## the reaction N2H4* → NH2NH* + H* on Ru(0001) precovered with 1.3 (EtCp) per nm², 1.59 nm² cell
RPBE//rev-vdW-DF2 results
remark: the clean surface's cell may differ in width
coverage-induced shift of the transition-state energy from its clean-surface value, both relative to the gas phase: 0.41 eV

## HCOOH* dissociation to COOH* + H* on F/Mo(110) with 10.7 F atoms/nm², lateral cell area: 1.12 nm²
rev-vdW-DF2 results
remark: this method missed its lab check on clean surfaces' barriers; the layer has a lower arrangement that the search missed; the barrier may be too high, as the path starts above the reactants' lowest state; the layer rearranges into a higher form than its reference, and a lower one may exist
coverage-induced shift of the transition-state energy from its clean-surface value, both relative to the gas phase: 0.32 eV